formula  symmetry  method  remark  energy of mixing from Pb2SeTe and Sn2SeTe in the P4/mmm structure [meV/atom]
SnPbSeTe  I-4m2, tetragonal  MS2  doubtful: it includes the strain energy of another functional's geometry  4.826
SnPb$_3$Se$_2$Te$_2$  I4/mmm, tetragonal  vdW-DF2  doubtful: it includes the strain energy of another functional's geometry  -4.664
Sn$_3$PbSe$_2$Te$_2$  I4/mmm, tetragonal  DFT (LDA)  doubtful: the cell and its end members may not have kept one structure  -2.449